Task: estimate the DFT-LDA result for CaGa2SiN4 [I-42m] (remark: doubtful: it includes the strain energy of another functional's geometry).
Answer: formation enthalpy -1.04 eV/atom

Q: What does r²SCAN+rVV10 give for monoclinic Sn2O3 [C2/m, No. 12]?
A: The formation enthalpy is -1.64 eV/atom.

Q: What does DFT-LDA give for trigonal NbPt2Se3Te3 [P3m1, No. 156] (remark: doubtful: it includes the strain energy of another functional's geometry)?
A: The formation enthalpy is -0.37 eV/atom.

Task: estimate the TPSS result for Ca2Pt2Sn [Immm] (remark: doubtful: it includes the strain energy of another functional's geometry).
Answer: formation enthalpy -0.88 eV/atom